intermetallic Ti₃Sn (Pm3̄m, No. 221), +1% uniaxial strain along [111], other dimensions held by HSE06 => calculated band gap 0.00 eV